Computed values

| crystal | space group | system | functional | remark | result |
|---|---|---|---|---|---|
| bare β-Mo2N-type tetragonal W2N(001) | - | ordered monolayer of the thiol C10H5F17S (R-SH → RS* + ½ H2, R = 1H,1H,2H,2H-perfluorodecyl), 3.64 molecules per nm², 2 per cell | BEEF-vdW on rev-vdW-DF2 geometries | not checked against measurements | work function of the unfunctionalized surface 4.18 eV |
| Ir | Fm-3m | F-O pair (F off-centre on a vacant Ir site and O off-centre on a vacant Ir site), 108-site supercell, 2.28 Å apart, on lattice sites 2.72 Å apart, sharing no host neighbours, F beside 2 Ir, O beside 3 Ir | PBEsol on rescaled r2SCAN geometries | the same calculation in r2SCAN missed its lab check on indium's pairs in Cu and Ag; may include binding to the vacancies beside the guests; the interaction reaches far, so further shells and periodic images may matter | binding energy (positive for attraction) 1.365 eV |
| baddeleyite-type HfO2 | - | complex formed by a lutetium-on-hafnium substitution and a titanium-on-hafnium substitution, in its lowest form at each charge | DD-r2SCAN | the supercell may bias an open shell's anisotropy; not checked against measurements | dE_f/dε for biaxial strain in the (001) plane, tension positive, q = 0 -17 meV/%; strain derivative of the defect formation energy under uniaxial tension along [100], charge state 0 -20 meV/% |
| α-Al2O3 | - | complex formed by a fluorine-on-oxygen substitution and a magnesium-on-aluminum substitution, charge +1, spin 1/2, about C1 symmetry, nucleus: Al with 6 O at 1.83 to 1.98 Å, 1.88 Å from the atom with the most spin | r2SCAN on HSE06 geometries | HSE06, which gave the structure, may spread the hole too far | ²⁷Al CQ -2.02 MHz; spin density integrated over the atom's Voronoi cell -0.007 electrons |
| the aqueous cleavage of the Ti-O bond of Ti(OH)3-OTi(OH)3 (a cluster model of TiO2) by HF | - | 1 further explicit water, etchant at 1 mol/L, a path on which the metal first binds the new group | ωB97M-V/SMD//B3LYP-D4 | this method missed its lab check; the metal has fewer neighbors than in many solids, so may react far more easily than its film; the metal may hold too few waters; ωB97M-V's barriers on metals are below measured ones; forms with a further bridge, which can be much lower, were left out | effective activation Gibbs energy at 25 °C (maximum rise above the lowest preceding minimum, reactants included) 59.4 kJ/mol; base-10 logarithm of the per-bond Eyring rate in s⁻¹ at 25 °C and an etchant concentration of 1 mol L⁻¹ 2.4 |
| F-covered monoclinic ZrO2(-111), 18.0 F atoms/nm² | - | reaction Zr(acnac)* + 3 F* → Zr vacancy + ZrF3(acnac)(g) (acnac = 4-iminopent-2-en-2-olate) at a top Zr atom (originally bonded to 6 F; already out on the surface, 6.4 Å from its lattice site), in a rebuilt form of the surface, 1.33 nm² cell | ωB97M-V//r2SCAN+rVV10 | not checked against measurements; includes a rearrangement of the surface; the surface has many rebuilt forms, and lower ones may exist; the surface is metastable, as it has a lower form | E_des of the etch product 3.43 eV |
| a single Ga adatom on Au(111) | - | - | transition-state theory on r2SCAN+rVV10 | this method missed its lab check on barriers; a lower route may have been missed; the prefactor is assumed, and may be tenfold off | site-exchange rate per path with a top-layer atom, 25 °C 390000 s⁻¹; site-exchange rate per path with a top-layer atom, 100 °C 8.5e+06 s⁻¹; site-exchange rate per path with a top-layer atom, 250 °C 2.8e+08 s⁻¹; site-exchange rate per path with a top-layer atom, 400 °C 2e+09 s⁻¹ |
| GaP | - | chromium-on-gallium substitution, charge 0, spin 3/2, about C3v symmetry, nucleus: P with 3 Ga at 2.35 to 2.38 Å and 1 Cr at 2.36 Å, 2.36 Å from the atom with the most spin, mean of 3 alike | HSE06 | - | spin density integrated over the atom's Voronoi cell -0.114 electrons; atomic s spin population ρs (PAW sphere) -0.011 electrons; local p-channel spin population (PAW-sphere projection) -0.093 electrons; atomic d spin population ρd (PAW sphere) 0.012 electrons |
| β-Ga2O3 (010), clean surface | - | reaction Ga* + 3 HCl(g) + 2 THF(g) → Ga vacancy holding 3 H + GaCl3(THF)2(g) at a top Ga atom (originally bonded to 3 O), 1.37 nm² cell | rev-vdW-DF2//r2SCAN+rVV10 | not checked against measurements; the surface is metastable, as it has a lower form | overall ΔE per removed atom -5.25 eV |
| H2 on O-precovered Rh(211) (7.5 O/nm²) | - | 1.07 nm² cell | r2SCAN+rVV10//rev-vdW-DF2 | the same calculation in rev-vdW-DF2 missed its lab check on clean surfaces; it may split as it lands; the slab's lower magnetic state isn't used | adsorption energy difference from the bare surface (positive if weaker) 0.25 eV |
| Ru(acac)2(CO)2 adsorbed on Ru(0001) precovered with 1.9 acac per nm² | - | 1.59 nm² cell, acac: acetylacetonate | optB88-vdW//rev-vdW-DF2 | a rough estimate, and no saddle | molecular penetration barrier of the covering layer, gas-phase reference 0.09 eV |
| α-cristobalite SiO2(101) surface with 4.9 single silanol groups/nm² | - | reaction O-H* + InMe2(dmp) → O-InMe(dmp)* + CH4 (first ligand exchange; dmp = 3-dimethylaminopropyl), 1.63 nm² cell | rev-vdW-DF2//r2SCAN+rVV10 | not checked against measurements; includes a rearrangement after desorption | energy cost of releasing the product molecule from the surface into the gas phase -0.27 eV |
| AlN | - | complex formed by a zinc-on-aluminum substitution and a vacancy on the nitrogen sublattice, charge -1, spin 1/2, about Cs symmetry | HSE06 | - | total spin population on the Al atoms 0.63 electrons; total spin population on the N atoms 0.28 electrons; total spin population on the Zn atoms 0.08 electrons |
| zero-bias MIM junction of FE Hf0.5Zr0.5O2(111) (Pca2_1) with Ru(0001) on both sides | - | 6 cation planes thick, ordered alloy, hcp Ru strained to fit the film, abrupt single-domain model, polarization counted from cubic fluorite, with Sr in place of all the outermost cations and 1 O removed for each outermost cation at its top interface, polarized toward the top interface | RPBE on r2SCAN+rVV10 geometries | not checked against measurements; rough, as the potential in the film isn't linear | internal electric field along the film normal (positive along the polarization) 7.0 MV/cm |
| self-trapped holes (a peroxide at charge +2) in amorphous In-Zn oxide (In:Zn = 5:1) | - | charge +2, as a peroxide ion, with O bonded to In at 2.22 Å, In at 2.29 Å, and O bonded to Zn at 1.95 Å, In at 2.16 Å | r2SCAN | a learned potential made the glass | O–O bond distance 1.480 Å; harmonic frequency of the defect's highest localized mode with the host clamped 866 cm^-1; mean atoms-in-molecules (AIM) charge of that oxygen -0.70 e |
| reaction AlH3(N(CH3)3)* → AlH3* + N(CH3)3* on Al/Rh-terminated RhAl(110) precovered with 5.9 Cl per nm² | - | 1.01 nm² cell | r2SCAN+rVV10//rev-vdW-DF2 | the same calculation in rev-vdW-DF2 missed its lab check on clean surfaces' barriers; the barrier may be too high, as the path starts above the reactants' lowest state; only an estimate, as no saddle converged | apparent activation barrier, referenced to the gas-phase reactant -1.97 eV; ΔΔE_TS (covered − clean, each vs. gas phase) 0.66 eV |
| amorphous In-Ga-Zn oxide (In:Ga:Zn = 3:2:1) | - | Ga atom (neighbours O at 1.85, 1.91, 2.04 and 2.09 Å; H at 1.62 Å; nearest metal In at 3.07 Å; 1.62 Å from the defect) at an O vacancy holding one H (charge -1; as H on metal; the missing O was bonded to 2 In and 1 Ga; nearest metals Ga at 1.9 Å, In at 2.3 Å, In at 2.3 Å, In at 3.3 Å and In at 3.5 Å) | HSE06 ΔSCF on r2SCAN geometries | not checked against measurements; a learned potential made the glass; it may ionize in a larger cell; metals trap two of the electrons, and in HSE06 such forms are almost never as stable as charge +1; without the cell's charged background, about 0.2 eV higher per unit of positive charge | ΔEB(Ga 2p) with respect to the pristine-film Ga average -0.26 eV |
| amorphous multicomponent oxide with In, Ga and Zn cations in a mole ratio of 2:1:2 | - | In atom (bonded to 5 O; 3.74 Å from the defect) at interstitial H (charge -1; as a hydroxyl; nearest metals Zn at 2.4 Å, Zn at 2.5 Å, In at 2.7 Å, In at 2.9 Å and In at 3.0 Å) | r2SCAN | such values missed their lab check, which had only other elements; a learned potential made the glass; it may ionize in a larger cell; metals trap two of the electrons, and in HSE06 such forms are almost never as stable as charge +1; includes a lasting rearrangement of the glass | nuclear quadrupole interaction constant C_Q(¹¹⁵In) 248 MHz; asymmetry parameter of the nuclear quadrupole interaction 0.46 |
| cleavage by aqueous H3PO4 of the P–O bond in the PSG cluster model PO(OH)2-OPO(OH)2 | - | 3 further explicit waters, etchant at 1 mol/L, associative path | ωB97M-V/C-PCM//B3LYP-D4 | this method missed its lab check | effective activation Gibbs energy at 25 °C (maximum rise above the lowest preceding minimum, reactants included) 101.9 kJ/mol; base-10 logarithm of the per-bond Eyring rate in s⁻¹ at 25 °C and an etchant concentration of 1 mol L⁻¹ -5.1 |
| V_S + O near the interface of amorphous HfO2 on single-layer MoS2 | - | 1.5 Å into the monolayer MoS2 from interface 1 | HSE06+D3(BJ) | one site in one model; not checked against measurements | detachment energy of oxygen as a free atom, with the charge state staying at 0 6.86 eV; Eb relative to an isolated O atom (positive if bound), EF at the valence-band maximum of monolayer MoS2 6.67 eV; atomic O binding energy (positive if bound), EF at mid-gap of single-layer MoS2 6.86 eV; atomic O binding energy (positive if bound), EF at the CBM of single-layer MoS2 6.05 eV |
| hexagonal Ti5Si3 | #193 | Mn5Si3-type structure, in tension along [10-10], other stresses relaxed | PBEsol | - | true tensile stress σ at ε = 15% 25.5 GPa; true tensile stress σ at ε = 17.5% 27.4 GPa |
| amorphous multicomponent oxide with In, Ga and Zn cations in a mole ratio of 4:1:1 | - | H on metal at an O vacancy holding two H (charge 0) | LAK on r2SCAN geometries | such values missed their lab check, which had only other elements; a learned potential made the glass; some sites include a lasting rearrangement of the glass | ²H nuclear quadrupole coupling constant C_Q (mean absolute value, 14 sites) 0.053 MHz; minimum magnitude of the ²H quadrupolar coupling constant C_Q over 14 sites 0.017 MHz; maximum magnitude of the ²H quadrupolar coupling constant C_Q over 14 sites 0.081 MHz; 1σ width of the distribution of ²H quadrupolar coupling (C_Q) magnitudes over 14 sites 0.020 MHz; mean magnitude of the nuclear quadrupole coupling constant C_Q of ²H over the 7 sites bonded to 2 In 0.061 MHz; mean magnitude of the nuclear quadrupole coupling constant C_Q of ²H over the 3 sites bonded to 3 In 0.029 MHz |
| V_N–Cl complex near the pseudomorphic Al0.25Ga0.75N/GaN(0001) interface | - | 1.6 Å into the GaN from interface 1, the Ga face, (0001), of GaN against Al0.25Ga0.75N | r2SCAN | one site in one model; not checked against measurements | detachment energy of chlorine as a free atom, with the charge state staying at +2 3.97 eV; chlorine binding energy referenced to the free atom (Fermi energy at the GaN valence-band maximum, positive if favourable) 3.85 eV; BE w.r.t. free Cl atom (positive = bound, midgap EF in GaN) 2.67 eV; energy gain on capture of a neutral Cl atom from vacuum (Fermi level at the GaN conduction-band minimum, positive if exothermic) 1.49 eV |
| Ge(100)-(2×1), with one Cl on each dimer atom | - | etch step (*Ge)2(*GeCl)GeCl + F(g) → (*Ge)2GeClF + *GeCl• (F• breaking the Ge-Ge dimer bond), 1.28 nm² cell | rev-vdW-DF2//r2SCAN+rVV10 | r2SCAN+rVV10 missed its lab check on barriers; a barrierless path may exist; a lower path may exist; any barrier to the etchant's arrival is left out; its electronic state is in doubt; semilocal DFT tends to lower or remove radicals' barriers; the saddle covers only a later part of the step | transition-state energy relative to the initial state of the path 0.28 eV; ETS relative to the separated reactants -3.08 eV |
| initially clean Si(111)-(2×2) adatom–rest-atom surface after adsorption of 10.4 Cl atoms per nm² | - | removal of one surface atom as SiCl3(g), 1.53 nm² cell | HSE06//r2SCAN+rVV10 | not checked against measurements; a rebuilt layer, which a real surface needn't reach; an upper bound | lowest removal energy found among the sites, with any ligands supplied by the surface 2.09 eV |
| monoclinic ZrO2 | - | complex formed by a germanium-on-zirconium substitution and a germanium-on-zirconium substitution, charge -1, spin 1/2, about C1 symmetry, nucleus: Ge with 3 O at 1.83 to 1.87 Å, part of the defect and with the most spin | DD-PBE0 on HSE06 geometries | this charge is never the stable one; the isotropic part lacks core polarization | isotropic hyperfine coupling A_iso of the ⁷³Ge nucleus -1013 MHz; uniaxial part (A∥ − A_iso)/2 of the Ge-73 hyperfine tensor -15.2 MHz |
| rhombohedral ZnInGaO4 | #160 | gadolinium-on-indium substitution, ordered model, neutral | r2SCAN + T-matrix | not checked against measurements; the real, disordered material conducts heat much less well | lowest resonance frequency of phonon scattering from scattering phase shifts, sharp and broad resonances alike 2.1 THz |
| the aqueous cleavage of the In-N bond of In(OH)2(H2O)-NHIn(OH)2(H2O) (a cluster model of InN) by water | - | 3 further explicit waters, in pure water, hydrolysis | PBE0-D3(BJ)/SMD//B3LYP-D4 | this method missed its lab check; the change with temperature is unreliable; the metal has fewer neighbors than in many solids, so may react far more easily than its film; the metal may hold too few waters; ωB97M-V's barriers on metals are below measured ones; forms with a further bridge, which can be much lower, were left out | log10 of the Eyring rate constant per bond (s⁻¹) in pure water at 80 °C 5.1; log10 of the Eyring rate constant per bond (s⁻¹) in pure water at 160 °C 6.3 |
| TaN(100) (cubic, clean, distorted) | - | F atom (bonded to C, and to Ta of the surface) of intact adsorbed hexafluorobutadiene, coverage 0.65 per nm² | r2SCAN ΔSCF on r2SCAN+rVV10 geometries | its lab check passed, but had no case like this; the thin slab distorts; the surface is metastable, as it has a lower form; the slab is probably too thin, so it may be 0.4 eV off; at best metastable, as a reacted form is lower | EB(F 1s) (EF = 0, calibrated to one experimental line) 686.58 eV |
| amorphous Si3N4 with 4.3 NH2 and 4.3 NH per nm² | - | reaction NH2* + H2O2 → OOH* + NH3 (surface group's replacement), 1.16 nm² cell | rev-vdW-DF2//r2SCAN+rVV10 | not checked against measurements; one patch of a glass that a learned potential made | reactant adsorption energy (negative if bound) -1.00 eV; ΔE_rxn (separated reactants → separated products, best site found) -0.74 eV |
| hexagonal La2O3 | - | complex formed by an aluminum-on-lanthanum substitution and a germanium-on-lanthanum substitution, charge -3, at a 4-fold site of O, C1 symmetry, local vibrational mode: the 3rd highest of 4 | r2SCAN | its lab check passed, but had no case like this | vibrational frequency in the harmonic approximation 665 cm^-1 |
| MgSiO3 (amorphous) | - | one Ne atom | rev-vdW-DF2 on r2SCAN+rVV10 geometries | not checked against measurements; a learned potential made the glass; in some cells counted from a lower form of the glass | E_sol (most stable site, vs. free gas, < 0 if bound, median of 5 cells) 0.07 eV |